{"compound": "Li2ZrF6 (10-10)/rhombohedral Al2O3 (01-12) junction", "method": "r2SCAN+rVV10", "work of separation [J/m²]": 1.44, "shortest distance across [Å]": 1.93, "interface dipole [eV]": -1.52}
{"compound": "Ca2AsI (10-14)/CdZnTe2 (001) [zincblende (100)] heterointerface", "method": "r2SCAN+rVV10 with HSE06 band edges", "valence offset (film less substrate) [eV]": -0.339, "conduction offset (film less substrate) [eV]": 0.236}
{"compound": "P3121 BaZnO2(01-12) on F-43m InP(110)", "method": "r2SCAN+rVV10", "work of separation [J/m²]": 1.24, "shortest distance across [Å]": 2.12, "interface dipole [eV]": -0.927}
{"compound": "ZnTe (110)/rhombohedral CuAlO2 (01-12) heterointerface", "method": "r2SCAN+rVV10 with HSE06 band edges", "valence offset (film less substrate) [eV]": 0.986, "conduction offset (film less substrate) [eV]": -0.477}